Simulation summary

Q: What does r2SCAN+rVV10//rev-vdW-DF2 give for the reaction HfCp(NH)Cl2* → HfCp(NH)Cl* + Cl* on Hf/N-terminated HfN(100) (remark: this method puts whole depositions too far uphill)?
A: The ΔEr (each adsorbed species calculated separately) is -0.21 eV.

Q: What does rev-vdW-DF2 give for the band of the bend of SiH bonded to two Ge and Si (the lower in wavenumber of 2 such; one mode per cell) at the reacting site before the step Cl* + H* → HCl(g) (at neighbouring atoms of two dimers in one row (Si-Cl and Si-H)) on otherwise clean Si0.25Ge0.75(001)-2×1 (2.5 nm² surface cell)?
A: The ν̃_harm is 530 cm⁻¹.

Task: estimate the r2SCAN+rVV10 result for Fe in place of Hf at the 180° domain wall on (010) in polar orthorhombic (Pca21) Hf0.5Zr0.5O2 (with the tetragonal pattern reversed and the polar layers in register, which is locally Pbca, cations ordered in planes that alternate along c, charge -1, defect at (0, 0, 0) of the non-polar parent's cell, one defect per 53 Å² of wall).
Answer: d_min(Fe) at the lowest-energy domain-wall site 1.97 Å, QTAIM (Bader) net charge of Fe at its lowest-energy position at the domain wall 1.89 e, magnetic moment of Fe (at its best place at the wall) 4.13 μB, shortest bond length of Fe in the energetically favored domain 1.96 Å, AIM charge of Fe (Bader partitioning) in the domain of lowest energy 1.89 e and magnetic moment of Fe (in its preferred domain) 4.13 μB

Task: estimate the r2SCAN ΔSCF on r2SCAN+rVV10 geometries result for a Pt atom (bonded to 4 C, and to 4 Mo of the surface) of intact adsorbed Pt(MeCp)Me3 on bare (110)-oriented molybdenum surface (surface coverage 0.89 nm⁻²) (remark: not checked against measurements; partly dissociated, with a bond stretched by over 18%; less sure for a transition metal in a compound).
Answer: core-level Pt 4f7/2 binding-energy shift (relative to Pt bonded to 8 C in gaseous Pt(MeCp)Me3, after adding the adsorbate-free surface's work function) -1.46 eV, initial-state part of the Pt 4f7/2 shift (relative to Pt bonded to 8 C in gaseous Pt(MeCp)Me3, after adding the adsorbate-free surface's work function) 1.22 eV and final-state (screening) part of the Pt 4f7/2 shift (relative to Pt bonded to 8 C in gaseous Pt(MeCp)Me3, after adding the adsorbate-free surface's work function) -2.68 eV

Task: estimate the LC-ωPBE-D3(BJ)/SMD//B3LYP-D4 result for the aqueous cleavage of the Si-N bond of Si(NH2)3-NH2 (a cluster model of silicon nitride) by H3PO4 with H3O⁺ (3 further explicit waters, etchant at 1 mol/L, its parts already together, associative path) (remark: this method missed its lab check; the change with temperature is unreliable; ωB97M-V's Si-N barriers are far below those from measured etch rates).
Answer: base-10 logarithm of the per-bond Eyring rate in s⁻¹ at 80 °C and a pre-associated etchant concentration of 1 mol L⁻¹ 3.7 and base-10 logarithm of the per-bond Eyring rate in s⁻¹ at 160 °C and a pre-associated etchant concentration of 1 mol L⁻¹ 5.5

Task: estimate the hybrid DFT (HSE06) result for Ru_Zr in m-ZrO2 (charge -3, spin 1/2, about C1 symmetry, nucleus: O with 1 Ru at 2.06 Å and 3 Zr at 2.10 to 2.22 Å, 2.06 Å from the atom with the most spin) (remark: this charge is never the stable one).
Answer: isotropic part of the ¹⁷O hyperfine tensor -9.78 MHz, ¹⁷O anisotropic hfi parameter (A∥ − a)/2 -6.39 MHz, ¹⁷O quadrupole coupling constant -2.37 MHz, η_EFG 0.38, N↑ − N↓ in the atom's Voronoi cell 0.037 electrons and s contribution to the site's PAW-sphere spin magnetisation 0.001 electrons

Task: estimate the PBEsol ΔSCF on r2SCAN+rVV10 geometries result for a Sn atom (bonded to 2 Cl, and to O of the surface) of intact adsorbed SnCl2 on α-Al2O3 (0001) (hydroxylated, bridging OH: 15.3 nm⁻²) (surface coverage 0.73 nm⁻²) (remark: not checked against measurements).
Answer: XPS chemical shift of Sn 3d5/2 vs. Sn bonded to 2 Cl in SnCl2(g) -3.37 eV

Task: estimate the rev-vdW-DF2 result for AlH3(N(CH3)3) adsorbed on Ru(0001) precovered with 1.3 hfac per nm² (1.59 nm² cell, hfac: hexafluoroacetylacetonate) (remark: it may split as it lands).
Answer: net charge of the adsorbed species by Bader analysis 0.93 e, ΔΦ (after minus before adsorption) -1.13 eV and highest-frequency harmonic mode of the adsorbate 3047 cm⁻¹

Task: estimate the LC-ωPBE-D3(BJ)/SMD//B3LYP-D4 result for silicon oxidation by aqueous H2O2 in the cluster approximation (Si-Si bond of SiH2(SiH3)-SiH3) (1 M etchant, +6 explicit H2O, multi-step oxidation) (remark: this method missed its lab check; the change with temperature is unreliable).
Answer: log10 of the Eyring rate constant per bond (s⁻¹) at 80 °C and 1 M etchant -10.0

Task: estimate the ωB97M-V/SMD//B3LYP-D4 result for the third transition state in the aqueous cleavage of the Si-O bond of Si(OSiH3)2(OH)-OSiH3 (a cluster model of SiO2) by HF with HCl (3 further explicit waters, etchant at 1 mol/L, its parts already together, associative path; at this point: H transfer).
Answer: Wiberg bond index of the Si–O bond to the leaving group 0.46

Q: What does LAK on r2SCAN geometries give for an O atom (bonded to 3 Ga; 2.91 Å from the defect) at an O vacancy with two H 3.5 and 4.1 Å away (charge 0; as two H on metals; the missing O was bonded to 1 In and 2 Ga; the metals nearest to the vacant site are Ga at 2.0 Å, In at 2.0 Å, Ga at 2.3 Å, In at 3.0 Å and In at 3.5 Å) in amorphous ternary oxide containing indium and gallium in a mole ratio of 1 to 2 (remark: such values missed their lab check; a learned potential made the glass)?
A: The ¹⁷O C_Q is 5.67 MHz.

Task: estimate the DFT (r2SCAN) result for a Zn atom (bonded to 4 O; 3.68 Å from the defect) at an O vacancy (charge 0; the missing O was bonded to 3 In and 1 Zn; nearest metals In at 2.1 Å, In at 2.1 Å, Zn at 2.6 Å, In at 2.9 Å and Zn at 3.7 Å) in amorphous In-Ga-Zn-O (In:Ga:Zn = 10:1:1) (remark: such values missed their lab check; a learned potential made the glass).
Answer: ⁶⁷Zn quadrupolar coupling constant C_Q 22.2 MHz and quadrupolar asymmetry 0.77